Simulation summary

tetragonal Pb2ScNbO6 [P4/mmm] by PBEsol+U (remark: doubtful) → CBM effective mass 0.43 m_0
tetragonal ordered NaMg0.5Zn0.5As [P-4m2] by HSE06 → CBM effective mass 0.08 m_0
rhombohedral Ca4P2HI [R-3m] by PBEsol → CBM effective mass 0.58 m_0
rhombohedral RbScSe2 [R-3m] by r2SCAN → CBM effective mass 0.68 m_0